Calculations on La2Pd2SiAs in No. 187 with PBEsol yield a lowest q = 0 optical phonon frequency ν_opt (minus sign if imaginary) of 27.94 cm⁻¹, a ρab (phonon-limited, 300 K) of 51.45 μΩ·cm, a phonon resistivity ρph parallel to c at T = 300 K of 386.2 μΩ·cm, an EPC constant λ of 0.786 and an electronic mean free path at T = 300 K of 3.826 nm.
With PBEsol, we obtain for GaAl3As2Sb2 in No. 115 a lowest q = 0 optical phonon frequency ν_opt (minus sign if imaginary) of 48.80 cm⁻¹.
Calculations on Nb3RuCN2 in Immm with MACE-MPA-0 (machine-learned potential) yield a lowest q = 0 optical phonon frequency ν_opt (minus sign if imaginary) of 36.61 cm⁻¹.
With BEEF-vdW, we obtain for 4H-SnSe2 in No. 186 a lowest q = 0 optical phonon frequency ν_opt (minus sign if imaginary) of 13.34 cm⁻¹.
Calculations on TlCdFBr2 in No. 11 ((001) biaxial strain, ε = -0.5%) with rVV10 yield a lowest q = 0 optical phonon frequency ν_opt (minus sign if imaginary) of 34.34 cm⁻¹.
With HSE06, we obtain for KPbIrH6 in F-43m a lowest q = 0 optical phonon frequency ν_opt (minus sign if imaginary) of 44.34 cm⁻¹.
With PBEsol, we obtain for Mn2Fe2Ni in No. 107 (uniaxial strain ∥ [001]: +1%, transverse dimensions constant) (remark: doubtful) a lowest q = 0 optical phonon frequency ν_opt (minus sign if imaginary) of 119.0 cm⁻¹.
Calculations on SiBr3 in No. 148 (P = 3 GPa) with r2SCAN+D3(BJ) yield a lowest q = 0 optical phonon frequency ν_opt (minus sign if imaginary) of 43.19 cm⁻¹.
With PBEsol, we obtain for Al3Ga2PAs4 in No. 44 a lowest q = 0 optical phonon frequency ν_opt (minus sign if imaginary) of 65.34 cm⁻¹.
Calculations on MnCoRhSn in No. 47 with HSE06 (remark: doubtful: it relaxed to a cell whose proportions differ from the given one's by over 8%) yield a lowest q = 0 optical phonon frequency ν_opt (minus sign if imaginary) of 107.4 cm⁻¹.
Calculations on TiIrCoAl in No. 216 (P = 4 GPa) with PBEsol yield a lowest q = 0 optical phonon frequency ν_opt (minus sign if imaginary) of 194.0 cm⁻¹.
Calculations on chalcopyrite CuTlSe2 (in the unit cell of CuInSe2) with PBEsol yield a lowest q = 0 optical phonon frequency ν_opt (minus sign if imaginary) of 39.86 cm⁻¹.
Calculations on PtAuZn in No. 107 with PET-OMat-S (machine-learned potential) yield a lowest q = 0 optical phonon frequency ν_opt (minus sign if imaginary) of 69.96 cm⁻¹.
With LDA+U, we obtain for Cd2Al2Se3Te2 in P-3m1 a lowest q = 0 optical phonon frequency ν_opt (minus sign if imaginary) of 29.77 cm⁻¹.
Calculations on 1T-NbSe2 in No. 164 with vdW-DF-cx yield a lowest q = 0 optical phonon frequency ν_opt (minus sign if imaginary) of 149.7 cm⁻¹.
Calculations on Mg2Sn2SSe3 in Pmm2 with PBEsol yield a lowest q = 0 optical phonon frequency ν_opt (minus sign if imaginary) of -33.07 cm⁻¹.